According to GGA-PBEsol, MgAg₂Sn [P4/mmm] has a heat of formation of -0.15 eV per atom.

According to vdW-DF3-opt2, TaGa₂ [P4/mmm] has a heat of formation of 0.00 eV per atom.

At the HSE level, CdHfN2 [R-3m] (remark: doubtful: it includes the strain energy of another functional's geometry) shows a heat of formation of -0.81 eV per atom.

At the SevenNet-0 (machine-learned potential) level, PtNO₂F₆ [Cmmm] (remark: doubtful: it includes the strain energy of another functional's geometry) shows a heat of formation of -0.92 eV per atom.

At the SevenNet-0 (machine-learned potential) level, ScCuAg₂ [P4mm] shows a heat of formation of -0.16 eV per atom.

At the HSE level, Rh₂CuAl₄ [P4/mmm] (remark: doubtful: it includes the strain energy of another functional's geometry) shows a heat of formation of -0.79 eV per atom.

According to HSE, Zr₅Mo₂ [I4/mmm] has a heat of formation of 0.11 eV per atom.

According to MACE-MPA-0 (machine-learned potential), YInS₂ [R3̄m] has a heat of formation of -1.41 eV per atom.

According to DFT-LDA, Pb3CdSTe3 [R3m] has a heat of formation of -0.39 eV per atom.

According to optB86b-vdW, TiTe2 [Pbcn] (remark: doubtful: it includes the strain energy of another functional's geometry) has a heat of formation of -0.62 eV per atom. In the lab, TiTe2 (P-3m1) shows a formation enthalpy of -50.9 kcal/mol.

According to MACE-MPA-0 (machine-learned potential), ZrPtGe₂ [P4/nmm] has a heat of formation of -0.65 eV per atom.

At the r2SCAN+rVV10 level, RuNiRh [I4mm] shows a heat of formation of 0.10 eV per atom.

At the GGA-PBEsol level, Ti₂CoPtNi₂Zn₂ [C222] shows a heat of formation of -0.51 eV per atom.

At the HSE level, MgHgTeSe [Cm] shows a heat of formation of -0.76 eV per atom.

At the RPA@r2SCAN level, In₂SSe₂ [Cc] shows a heat of formation of -0.68 eV per atom.

According to SevenNet-l3i5 (machine-learned potential), SmTlSe₂ [R3̄m] has a heat of formation of -1.39 eV per atom.

According to GGA-PBEsol, Sr₂AlVO₆ [Fm3̄m] has a heat of formation of -2.96 eV per atom.

According to HSE, ordered Sr₀.₅Ca₀.₅F₂ [I4₁/amd] has a heat of formation of -4.07 eV per atom.

According to DFT-LDA, KNaC₂N₂ [Pmc2₁] (remark: doubtful: it includes the strain energy of another functional's geometry) has a heat of formation of -0.12 eV per atom.

At the rVV10 level, Au₂Ga₂Se₃Te [R3m] shows a heat of formation of -0.07 eV per atom.

At the MS-PBEl level, MgLaPt [P4/nmm] (remark: doubtful: it includes the strain energy of another functional's geometry) shows a heat of formation of -0.85 eV per atom.

According to r²SCAN, Cs2N3I [P4/mbm] has a heat of formation of -0.77 eV per atom.

According to r2SCAN+D3(BJ), Zr₂TiSe₃H₃I₃ [Cm] has a heat of formation of -1.12 eV per atom.

At the PET-OMAD-S+D3(BJ) (machine-learned potential) level, MgSc2Se4 [R-3m] shows a heat of formation of -1.29 eV per atom.

At the BEEF-vdW level, AsTe₂ [C2/m] shows a heat of formation of 0.05 eV per atom.

According to SevenNet-0 (machine-learned potential), MgRuGa [I4mm] has a heat of formation of -0.31 eV per atom.

According to WC, BaIn₂Te₄ [P4/nbm] has a heat of formation of -0.79 eV per atom.

According to r²SCAN, B₄P₂NSb [P4̄m2] has a heat of formation of 0.06 eV per atom.

At the TM level, Sr₄Bi₂O [I4mm] shows a heat of formation of -1.54 eV per atom.

At the r2SCAN+SOC level, TiInSi [Cmcm] shows a heat of formation of -0.28 eV per atom.

According to rVV10, ordered CaGa₀.₅Al₀.₅ [R3m] has a heat of formation of -0.26 eV per atom.

According to HSE, WB4 [P63/mmc] (remark: doubtful: it includes the strain energy of another functional's geometry) has a heat of formation of -0.24 eV per atom.